BLYP predicts that B$_2$PSb in #160 has a hole mass (harmonic mean over directions) of 0.259 m_e.
PBE gives NaBaZrBiO$_6$ in #216 (+2.4% biaxial strain in the (001) plane, other dimensions held) (remark: doubtful) a hole mass (harmonic mean over directions) of 1.540 m_e.
PBEsol predicts that GeSi$_2$N$_4$ in #74 (-1.6% biaxial strain in the (001) plane) (remark: doubtful) has a hole mass (harmonic mean over directions) of 0.707 m_e.
PBE predicts that CsPbBr2I in Amm2 has a hole mass (harmonic mean over directions) of 0.185 m_e.
GLLB-SC predicts that orthorhombic zinc silicon nitride (-3% uniaxial strain along [001]) has a hole mass (harmonic mean over directions) of 1.298 m_e.
PBE gives ordered GaP$_{0.25}$As$_{0.75}$ in #156 (at 1.5 GPa) a hole mass (harmonic mean over directions) of 0.111 m_e.
RPBE gives rock-salt magnesium sulphide a hole mass (harmonic mean over directions) of 0.531 m_e.
AM05 gives double perovskite MgPb$_2$TeO$_6$ in #225 (+1.5% biaxial strain in the (001) plane, other dimensions held) (remark: doubtful) a hole mass (harmonic mean over directions) of 1.552 m_e.
PBE predicts that Ga3AlO6 in R3 (+1.5% biaxial strain in the (0001) plane) has a hole mass (harmonic mean over directions) of 1.706 m_e, an energy relative to the unstrained cell of 5.795 meV/atom and a mean in-plane stress, positive in tension of 6.546 GPa.
PBEsol predicts that ordered Mg$_{0.5}$Zn$_{0.5}$O in #8 (+1.2% uniaxial strain along [010]) has a hole mass (harmonic mean over directions) of 0.907 m_e, an energy relative to the unstrained cell of 0.551 meV/atom and a uniaxial stress, positive in tension of 1.351 GPa.
LDA predicts that scandium indium aluminum oxide (ScIn$_2$AlO$_6$) in #8 (remark: doubtful) has a hole mass (harmonic mean over directions) of 3.224 m_e.
PBE gives magnesium zinc tungsten oxide (MgZnW$_2$O$_8$) in #3 (-1.2% uniaxial strain along [001]) a hole mass (harmonic mean over directions) of 2.288 m_e.
LDA gives TiSiO$_4$ (titanium orthosilicate) in #9 (remark: doubtful) a hole mass (harmonic mean over directions) of 1.596 m_e.
LDA predicts that tetragonal BiOI in P4/nmm has a hole mass (harmonic mean over directions) of 0.580 m_e.
PBE predicts that ZrGeO4 in P21 (remark: doubtful) has a hole mass (harmonic mean over directions) of 2.451 m_e.
AM05 gives Li$_3$SbS$_4$ (lithium tetrathioantimonate) in #217 a hole mass (harmonic mean over directions) of 0.742 m_e.
PBEsol predicts that SnPbZr2O6 in P4/mmm (remark: doubtful) has a hole mass (harmonic mean over directions) of 0.422 m_e.
PBEsol predicts that In2GaAlN4 in Pm (+1% uniaxial strain along [010]) has a hole mass (harmonic mean over directions) of 0.299 m_e, an energy relative to the unstrained cell of 0.759 meV/atom and a uniaxial stress, positive in tension of 1.959 GPa.
PBEsol predicts that Nb$_2$O$_5$ (niobia) in #10 (remark: doubtful) has a hole mass (harmonic mean over directions) of 1.938 m_e.
SCAN predicts that Ga$_2$AlPAs$_2$ in #156 has a hole mass (harmonic mean over directions) of 0.166 m_e.
PBE gives lanthanum aluminum phosphide (LaAlP$_2$) in #156 a hole mass (harmonic mean over directions) of 0.496 m_e.
RPBE predicts that a 2D sheet of lead tin sulfide (PbSnS$_2$) has a hole mass (harmonic mean over directions) of 0.342 m_e.
PBEsol predicts that Ga$_6$PAs$_5$ in #156 (on the lattice of Al6PAs5) has a hole mass (harmonic mean over directions) of 0.082 m_e.
LDA gives ordered Ge$_{0.25}$Si$_{0.75}$O$_2$ in #10 (+3% biaxial strain in the (001) plane) a hole mass (harmonic mean over directions) of 1.348 m_e.